{"compound": "(001)-oriented monoclinic HfO2 on amorphous SiO2", "system": "O atom (bonded to 3 Hf at 2.02 to 2.09 Å; 2.5 Å from the defect's centre; 3.3 Å into the monoclinic HfO2 from the interface) at an O vacancy (charge -1; spin moment 1 μB; 2.5 Å into the monoclinic HfO2 from the interface) in a stack", "method": "PBEsol ΔSCF on HSE06 geometries", "remark": "atoms' shifts narrowly missed their lab check; one small model of the interface", "initial-state part of the O 1s shift (relative to the mean line inside the monoclinic HfO2 without the defect) [eV]": -0.46, "final-state (screening) part of the O 1s shift (relative to the mean line inside the monoclinic HfO2 without the defect) [eV]": -0.04}
{"compound": "α-cristobalite SiO2(101) with 4.9 single silanols per nm²", "system": "O atom (in C4H10GaO3; bonded to 2 O) of the adsorbed product of the step O-GaEt2* + O3 → O-GaEt(CH2CH2-OOOH)* (earlier: GaEt3 binds at O-H and loses Et as C2H6), coverage 0.61 per nm²", "method": "r2SCAN ΔSCF on r2SCAN+rVV10 geometries", "remark": "its lab check passed, but had no case like this; the product may have lower forms", "initial-state part of the O 1s shift (relative to the substrate's own line) [eV]": 2.96}
{"compound": "clean (0001) surface of hexagonal La2O3", "system": "O atom (bonded to H and C, and to 2 La of the surface) of intact adsorbed HCOOH, coverage 0.83 per nm²", "method": "r2SCAN ΔSCF on r2SCAN+rVV10 geometries", "remark": "not checked against measurements; at best metastable, as a reacted form is lower; a bond of the surface opens", "initial-state part of the O 1s shift (relative to O bonded to H and C in gaseous HCOOH) [eV]": -1.43}